## Nb14FeIr (No. 123)
r²SCAN results
states at the Fermi level per eV per atom of its element (Nb 4d): 0.70
states at the Fermi level per eV per atom of its element (Fe 3d): 0.86
states at the Fermi level per eV per atom of its element (Ir 5d): 0.36

## Cu2OSe (No. 63)
r²SCAN results
elastic constant (C44): 14.7 GPa
elastic constant (C55): 8.1 GPa
elastic constant (C66): 9.3 GPa

## SrRuGa6 (No. 123)
r²SCAN results
wavelength (dip in reflectance): 410 nm
reflectance (dip in reflectance): 48 %

## C7H10N2O5 (P21)
r2SCAN+rVV10 results
mean Bader charge (C): 0.60 e
mean Bader charge (H): 0.34 e
mean Bader charge (O): -1.17 e
mean Bader charge (N): -0.88 e

## SrNb5O8 (P4/m)
r²SCAN results
bulk modulus: 188 GPa

## ScFe2GaC (No. 63)
r²SCAN results
remark: metallic, and in good metals electrons carry most of the heat
bulk over shear modulus: 2.57
longitudinal sound speed: 5.84 km/s
transverse sound speed: 2.96 km/s
mean sound speed: 3.31 km/s
Debye temperature: 418 K
minimum lattice thermal conductivity: 1.2 W/(m K)

## NbAu3Zn2 (No. 123)
r²SCAN results
states at Fermi level with spin-orbit coupling: 0.38 per eV per atom

## LaTaGe3 (P63/mmc)
r²SCAN results
plasma frequency: 3.41 eV
rms Fermi velocity: 4.31 ×10⁵ m/s
resistivity times mean free path: 21.3 ×10⁻¹⁶ Ω m²
lowest plasma frequency: 3.22 eV
highest plasma frequency: 3.75 eV
resistivity times mean free path along best axis: 18.0 ×10⁻¹⁶ Ω m²